Ru (P63/mmc), Ti-F pair (Ti on Ru's site and F off-centre on a vacant Ru site), 96-site supercell, 3.11 Å apart, on lattice sites 2.65 Å apart, sharing no host neighbours, F beside 3 Ru; RPBE on rescaled r2SCAN geometries (remark: the same calculation in r2SCAN missed its lab check on indium's pairs in Cu and Ag; may include binding to the vacancy beside F; the interaction reaches far, so further shells and periodic images may matter); binding energy (positive for attraction) 0.082 eV